DFT results

Task: estimate the rigid-ion Morse (force field) result for Mg1 O3 Sn1 [I4/mcm, #140].
Answer: mean atomic volume 11.9 A^3/atom